Computed values

Ni2AuAl2 (space group P4/mbm, no. 127)
functional: r2SCAN
formation energy per atom: -0.5 eV atom⁻¹

Pt3Ag2 (space group R-3m)
functional: r2SCAN
formation energy per atom: 0.0 eV atom⁻¹

AgCu2ZrCl8 (space group P-1, no. 2)
functional: r2SCAN+rVV10
formation energy per atom: -1.3 eV atom⁻¹

Ba2Pd3Zn5 (space group Ibam, no. 72)
functional: r2SCAN
formation energy per atom: -0.5 eV atom⁻¹

Ti3Fe2Cu (space group P4/mmm, no. 123)
functional: r2SCAN
formation energy per atom: -0.2 eV atom⁻¹

Hf2MnCo3 (space group P63/mmc)
functional: r2SCAN
formation energy per atom: -0.3 eV atom⁻¹

Y3Ga3Ge (space group Imm2, no. 44)
functional: r2SCAN
formation energy per atom: -0.8 eV atom⁻¹

Pd5Cu6Au (space group Immm)
functional: r2SCAN
formation energy per atom: -0.1 eV atom⁻¹

C5H5Cl2CuNO (space group P21/c, no. 14)
functional: r2SCAN+rVV10
formation energy per atom: -0.2 eV atom⁻¹

KEr2CuSe4 (space group Cmcm, no. 63)
functional: r2SCAN
formation energy per atom: -1.8 eV atom⁻¹

Hg2IrF6 (space group P42/mnm, no. 136)
functional: r2SCAN+rVV10
formation energy per atom: -1.5 eV atom⁻¹

BiSn2Cl7 (space group C2/c, no. 15)
functional: r2SCAN+rVV10
formation energy per atom: -1.2 eV atom⁻¹

Na3CrPu2Se6 (space group C2/m, no. 12)
functional: r2SCAN
formation energy per atom: -1.5 eV atom⁻¹

CaAuZn (space group Pnma, no. 62)
functional: r2SCAN
formation energy per atom: -0.7 eV atom⁻¹

MgRh2Zn2Ga2 (space group R-3m, no. 166)
functional: r2SCAN
formation energy per atom: -0.5 eV atom⁻¹

Cs4NaCr3Br12 (space group Im-3m, no. 229)
functional: r2SCAN+U+rVV10
formation energy per atom: -1.5 eV atom⁻¹

NaLiThF6 (space group P42nm, no. 102)
functional: r2SCAN
formation energy per atom: -3.8 eV atom⁻¹

Mg3In4 (space group Cmmm)
functional: r2SCAN
formation energy per atom: -0.1 eV atom⁻¹

Y2ScIr2 (space group P4/mbm, no. 127)
functional: r2SCAN
formation energy per atom: -0.8 eV atom⁻¹

Sr3IrAu (space group C2/m, no. 12)
functional: r2SCAN
formation energy per atom: -0.4 eV atom⁻¹

YIrAl4 (space group Cmcm, no. 63)
functional: r2SCAN
formation energy per atom: -0.7 eV atom⁻¹

CaLaPd2P2 (space group P63/mmc, no. 194)
functional: r2SCAN
formation energy per atom: -1.3 eV atom⁻¹

URhSi (space group Pnma, no. 62)
functional: r2SCAN
formation energy per atom: -0.8 eV atom⁻¹

PtGaTe4 (space group C2/m, no. 12)
functional: r2SCAN+rVV10
formation energy per atom: -0.3 eV atom⁻¹